A substitutional aluminum impurity at the zinc site (4-fold site) in Zn4As2Se (#63) (on 1 of 16 sublattice sites) was studied in hybrid DFT (HSE06), where its theoretical widest gap near the Fermi level equals 1.099 eV and its theoretical gap between filled and empty levels equals 0.000 eV.
Within DFT (PBEsol), a substitutional lanthanum impurity at the thorium site in ThCaRb2Se4 (#10) (on 1 of 4 sublattice sites) is found to have a theoretical widest gap near the Fermi level of 2.117 eV and a theoretical gap between filled and empty levels of 0.000 eV.